Computed values

MgO (magnesium oxide), (Li_Mg–V_O) defect complex, charge 0, spin 1/2, about C4v symmetry, nucleus: Mg with 5 O at 2.04 to 2.12 Å, 3.12 Å from the atom with the most spin, mean of 4 alike | HSE (remark: the isotropic part lacks core polarization) | A_iso(²⁵Mg) -13.0 MHz | anisotropic ²⁵Mg hyperfine coupling constant b (A∥ = a + 2b) -1.47 MHz
theta-Al2O3 (C2/m), F on O's site next to Mg on Al's site, charge -1, spin 1/2, on the O site with 3 Al at a mean 1.83 Å and the Al site with 6 O at a mean 1.93 Å, about C1 symmetry, nucleus: Mg with 5 O at 1.97 to 2.16 Å and 1 F at 2.14 Å, part of the defect, 3.23 Å from the atom with the most spin | PBEsol on HSE06 geometries (remark: this charge is never the stable one; the isotropic part lacks core polarization) | A_iso(²⁵Mg) -4.95 MHz | anisotropic ²⁵Mg hyperfine coupling constant b (A∥ = a + 2b) -0.36 MHz
c-boron nitride, (C_N–Mg_B) defect complex, charge -1, spin 1/2, about C3v symmetry, nucleus: Mg with 3 N at 1.83 Å and 1 C at 1.88 Å, part of the defect, 1.88 Å from the atom with the most spin | HSE (remark: the isotropic part lacks core polarization) | A_iso(²⁵Mg) -36.6 MHz | anisotropic ²⁵Mg hyperfine coupling constant b (A∥ = a + 2b) -6.93 MHz
AlN (aluminum nitride), (Ge_Al–Mg_Al) defect complex, charge +1, spin 1/2, about Cs symmetry, nucleus: Mg with 4 N at 1.99 to 2.20 Å, part of the defect, 2.2 Å from the atom with the most spin | DD-PBE0 on HSE06 geometries (remark: the isotropic part lacks core polarization) | A_iso(²⁵Mg) 7.97 MHz | anisotropic ²⁵Mg hyperfine coupling constant b (A∥ = a + 2b) -2.11 MHz